First-principles data

compound; case; functional; remark; net s spin on the atom (in its PAW sphere) [electrons]; net p spin on the atom (in its PAW sphere) [electrons]; net d spin on the atom (in its PAW sphere) [electrons]
InGaZnO₄ (amorphous, low density, 5.24 g/cm³); "In atom (neighbours O at 2.03, 2.16, 2.21 and 2.24 Å; nearest metal In at 3.03 Å; 2.46 Å from the defect) at an O vacancy (charge +1; the missing O was bonded to 2 In and 2 Zn; nearest metals In at 2.2 Å, Zn at 2.4 Å, In at 2.5 Å, Zn at 2.6 Å and Ga at 3.7 Å)"; LAK on r2SCAN geometries; "a learned potential made the glass; this form is never the stable one in HSE06"; 0.059; 0.038; 0.005
amorphous Ga-Zn oxide (Ga:Zn = 1:1); "Ga atom (neighbours O at 1.84, 1.84 and 1.88 Å; nearest metal Zn at 2.80 Å; 4.36 Å from the defect) with the most spin in its sphere at an O vacancy holding one H (charge 0; as H on metal; the missing O was bonded to 1 Ga and 3 Zn; nearest metals Zn at 1.7 Å, Zn at 2.0 Å, Ga at 2.2 Å, Zn at 2.3 Å and Ga at 3.3 Å)"; r²SCAN; "a learned potential made the glass; this form is never the stable one in HSE06"; 0.106; 0.119; 0.005